## hexagonal BaTiO3 (P63/mmc)
r2SCAN with the gap of HSE06, with independent particles results
film extinction coefficient at 633 nm: 0.00
Re(ñ) of the film at 633 nm: 2.29